Zr substituting for Ni at the Σ9 (221)[1-10] symmetric tilt grain boundary in CsCl-type NiAl, one solute atom per 0.74 nm² by DFT-PBEsol (remark: not checked against measurements; a lower, rearranged form isn't counted) => segregation energy from a substitutional site in bulk NiAl (negative if bound) (most stable site) -1.50 eV